{"compound": "B82-Zr₂Al(10-13)", "method": "r²SCAN", "E_vac − EF [eV]": 3.6}
{"compound": "Ni5Pd3", "space_group": "R-3m", "system": "(0001) surface", "method": "r²SCAN", "E_vac − EF [eV]": 4.7}
{"compound": "Au₂HfAl(111)", "space_group": "Fm-3m, cubic", "method": "r²SCAN", "E_vac − EF [eV]": 4.6}
{"compound": "LuNi₃B₂(101)", "space_group": "Cmmm, orthorhombic", "system": "no spin", "method": "r²SCAN", "E_vac − EF [eV]": 4.2}
{"compound": "CsHfTe2", "space_group": "R-3m", "system": "(11-20) surface", "method": "r²SCAN+rVV10", "E_vac − EF [eV]": 2.6}
{"compound": "ZrTiGe(001)", "space_group": "P4/nmm, tetragonal", "method": "r²SCAN", "E_vac − EF [eV]": 3.2}
{"compound": "zirconium sesquioxide(001)", "space_group": "P-4m2, tetragonal", "method": "GGA-PBEsol", "E_vac − EF [eV]": 3.2}
{"compound": "Hf3ReOsHg2", "space_group": "Cmcm", "system": "(010) surface", "method": "r²SCAN", "E_vac − EF [eV]": 4.0}
{"compound": "Zr₃N₂(11-23)", "space_group": "R-3c, rhombohedral", "method": "r²SCAN", "E_vac − EF [eV]": 3.6}
{"compound": "orthorhombic dichromium boride(011)", "system": "no spin", "expt.": "Cr2B (Fddd): work function = 2.46 eV (extrapolated to 0 K from linear high-temperature dependence)", "method": "r²SCAN", "E_vac − EF [eV]": 4.3}
{"compound": "FeZn₂(110)", "space_group": "P4/mmm, tetragonal", "method": "r²SCAN", "E_vac − EF [eV]": 4.0}
{"compound": "TiNb₂Co₂NiSi₃(011)", "space_group": "Pnma, orthorhombic", "system": "no spin", "method": "r²SCAN", "E_vac − EF [eV]": 4.4}
{"compound": "Y₂ZnAl₃(102)", "space_group": "Fmmm, orthorhombic", "method": "r²SCAN", "E_vac − EF [eV]": 3.8}
{"compound": "Sr5Ge3", "space_group": "I4/mcm", "system": "(102) surface", "method": "r²SCAN", "E_vac − EF [eV]": 2.7}
{"compound": "In₂Ti₄N₅(0001)", "space_group": "R-3m, rhombohedral", "method": "r²SCAN", "E_vac − EF [eV]": 3.2}
{"compound": "molybdenum monocarbide(100)", "space_group": "P2₁3, cubic", "expt.": "MoC (phase not stated): work function = 3.8 eV", "method": "r²SCAN", "E_vac − EF [eV]": 3.5}